Simulation summary

## B₂SO₆ (space group C2)
r2SCAN+rVV10 results
net magnetic moment μ: 0.0 μB/atom

## TiAg₄Ge₃Te₈ (space group R-3m), (01-12) surface plane
r²SCAN results
specific surface energy: 0.2 J m⁻²

## Ru₃Cr (space group P6₃/mmc)
r²SCAN results
max. atomic moment: 2.39 Bohr magnetons
spontaneous magnetization: 0.17 T
unsigned degree of spin polarisation at EF: 3 %
ferromagnetic stabilization energy relative to the lowest competing magnetic order: 66 meV per magnetic atom

## Na2Ba4Ca3MgB6N12 (space group Cm)
r²SCAN results
atomic volume: 15 A^3/atom

## C49 TiSi2 (space group Cmcm), (131) surface, slab: large
BEEF-vdW, on RPBE's structures results
H adsorption energy (BEEF-vdW): -0.15 eV
N adsorption energy (BEEF-vdW): -1.02 eV
BEEF-vdW adsorption energy difference (H minus N): 0.86 eV

## Na3Sb2Te2O12F (space group Cm)
r²SCAN results
volumetric mass density: 4.88 g/cm3
energy relative to competing phases: 41 meV per atom
crystal binding energy relative to isolated atoms: 3.96 eV atom⁻¹

## W₂La₃Li₃O₁₂ (space group Ia-3d)
r²SCAN results
B0: 126 GPa

## Ra₃Ge₂Si₂Se (space group Ima2)
r2SCAN+rVV10 results
B0: 36 GPa

## Ga₂In₅N₇ (space group P2₁)
r²SCAN results
B0: 154 GPa

## Sc8NiRuPd5Hg (space group P4/nmm)
r²SCAN results
volumetric mass density: 7.26 g/cm3
energy relative to competing phases: 53 meV per atom
crystal binding energy relative to isolated atoms: 4.74 eV atom⁻¹
total DOS at the Fermi energy: 0.60 per eV per atom

## Sn₂HfY₂Pb₆Te₁₃ (space group P-1)
r2SCAN+rVV10 results
ΔEf: -0.7 eV atom⁻¹

## BiTlSi₂O₆ (space group P-1)
r²SCAN results
ΔEf: -2.2 eV atom⁻¹

## MnSi₂ (space group I4/mmm)
GGA-PBEsol results
max. atomic moment: 1.02 Bohr magnetons
spontaneous magnetization: 0.00 T
unsigned degree of spin polarisation at EF: 0.00 %
ferromagnetic stabilization energy relative to the lowest competing magnetic order: -9 meV per magnetic atom

## Ga₄BaO₇ (space group C2/c)
r²SCAN results
net magnetic moment μ: 0.0 μB/atom

## FeMg₄O₅ (space group Cm)
r2SCAN+U results
calculated direct band gap: 3.03 eV

## Mn₂Gd₂O₇ (space group Fd-3m), (110) surface plane
r²SCAN results
remark: may be polar
specific surface energy: 1.4 J m⁻²